First-principles data

## amorphous In-Ga-Zn oxide (In:Ga:Zn = 5:1:6), In atom (bonded to 4 O; 3.82 Å from the defect) at an O vacancy (charge 0; the missing O was bonded to 2 In and 1 Ga; nearest metals Ga at 1.5 Å, In at 1.8 Å, Zn at 3.2 Å, In at 3.3 Å and Zn at 3.4 Å)
HSE06 on r2SCAN geometries results
remark: such values missed their lab check, which had only other elements; a learned potential made the glass; includes a lasting rearrangement of the glass
quadrupole coupling constant C_Q of ¹¹⁵In: -228 MHz

## gaseous IrFCl3⁻, triplet, anion of: trichlorofluoroiridium
r2SCAN-D4//ωB97X-D3(BJ) results
remark: the singlet is spin-contaminated, so the true gap is probably about twice this
electronic energy of the singlet state with respect to the triplet state: 0.24 eV

## CH3N(C)CHCH adsorbate on the Al/Co-terminated CoAl(110) facet
rev-vdW-DF2 results
remark: this method missed its lab check; the program warned about an electronic state
formation energy relative to CH4(g), NH3(g) and H2(g): 3.74 eV

## Ru at the Cu/β-Si3N4 coincidence phase boundary, (111) plane of Cu against (0001) plane of β-Si3N4, one solute atom per 0.50 nm², matched at 9:1 surface cells, rotated by 0°, Si3N4 strained by -0.3% and -0.3%
RPBE results
remark: not checked against measurements; an idealized interface, with no sites tried inside the Si3N4
minimum segregation energy over all sites, relative to a substitutional site in bulk Cu (negative if bound): -0.40 eV

## an extra Ru atom in amorphous Ta3N5, mean over cells' lowest sites
DD-PBE0 on r2SCAN geometries results
remark: not checked against measurements; a learned potential made the glass
(+4/+3) CTL above the VBM: 0.55 eV
(+3/+2) CTL above the VBM: 0.87 eV

## ZrO2 in Pca21, Li on Zr's site
G₀W₀@r2SCAN + r2SCAN relaxation energies results
remark: the host's gap may be too narrow; the carriers probably lie mostly on the host's atoms; not converged with the cell's size; not checked against measurements
(-1/-3) CTL above the VBM: 1.60 eV

## the gas-phase dissociative ionization e⁻ + WO2(NMe2)2 → WO(NMe2)2⁺ + O + 2 e⁻
r2SCAN-D4//ωB97X-D3(BJ) results
remark: not checked against measurements
Eth (thermochemical, 0 K): 13.56 eV

## otherwise H-passivated Si(001)-2×1 surface, reaction SiH3Cl(g) → SiH3* + Cl* (dissociative adsorption) at the two atoms of one dimer (bare Ge and bare Ge), 2.36 nm² cell
RPBE//r2SCAN+rVV10 results
remark: not checked against measurements
ΔE_ads before reaction (negative if bound): 0.05 eV
reaction energy relative to the separated reactants: -0.98 eV

## bare Cu(111), reaction FC6H4NH2 → C6H5FN* + H* (by C-H scission), 0.88 nm² cell, gas at 10 Pa
transition-state theory on r2SCAN+rVV10 results
remark: this method missed its lab check on sticking probabilities; assumes that the H is carried off
common logarithm of the net per-site reaction rate in s⁻¹ at 150 °C, competition from other reactions ignored: -2.9
common logarithm of the net per-site reaction rate in s⁻¹ at 250 °C, competition from other reactions ignored: -2.3
common logarithm of the net per-site reaction rate in s⁻¹ at 350 °C, competition from other reactions ignored: -2.0
common logarithm of the net per-site reaction rate in s⁻¹ at 450 °C, competition from other reactions ignored: -1.7

## Ir self-adatom at a close-packed step on Ir(100)
DFT (PBEsol) results
remark: the same calculation in r2SCAN+rVV10 missed its lab check on barriers
migration barrier on the upper terrace, by hopping: 1.163 eV
barrier to adatom hopping along the ascending step edge, on the lower terrace side: 1.114 eV
downhill hopping barrier across the step, from the upper edge: 1.536 eV
Ehrlich–Schwoebel barrier for hopping (step-descent saddle energy minus terrace saddle energy): 0.328 eV
activation energy for step descent via the exchange mechanism, starting at the upper edge: 1.287 eV
Schwoebel barrier for exchange at the step edge (descent saddle less terrace saddle): 0.079 eV

## O interstitial near the amorphous Al2O3/amorphous InGaZnO4 interface, 5.0 Å into the amorphous Al2O3 from interface 2, bonded to 2 Al + 1 O at charge 0, bonded to 3 Al at charge -2
HSE06 hybrid DFT results
remark: one site in one model; a metastable level; not converged with the cell's size; this method missed its lab check
ε(0/-1) − E_VBM, a-InGaZnO4: 2.41 eV
EC − Et (0/-1, a-InGaZnO4): 0.21 eV
ε(0/-1) − E_VBM, a-Al2O3: 2.11 eV
EC − Et (0/-1, a-Al2O3): 3.33 eV
ε(-1/-2) − E_VBM, a-InGaZnO4: 1.86 eV
EC − Et (-1/-2, a-InGaZnO4): 0.77 eV

## Ta(CH3C(CH2)CH3)(CH3)3Cl on Al-terminated Al3Ta(110)
r2SCAN+rVV10//rev-vdW-DF2 results
remark: the same calculation in rev-vdW-DF2 missed its lab check
formation energy ΔEf with respect to solid tantalum and gaseous CH4, HCl and H2: 4.31 eV